DFT results

Calculations on CaLi2RbSe4 in I4mm with LDA yield a mean atomic volume of 21.9 Å³ per atom.
With PBEsol, we obtain for Ti2LaNaO6 in P4/mmm (+2.4% uniaxial strain parallel to [010]) a mean atomic volume of 11.7 Å³ per atom.